orthorhombic Co₅Sc₆ in Immm by r2SCAN meta-GGA => modulus of elasticity in shear 50 GPa, Young modulus 126 GPa
fluorite-type nickel disilicide by DFT-LDA => modulus of elasticity in shear 55 GPa, Young modulus 148 GPa
chalcopyrite lithium aluminum telluride by HSE06 hybrid DFT => computed band gap E_g 3.13 eV
(100)-oriented monoclinic Cd(C₄H₄N₂)(SCN)₂ surface in C2/m by HSE06, as a correction to r2SCAN+rVV10 => HSE06 ionization potential 6.76 eV, E_vac − E_C (HSE06) 3.61 eV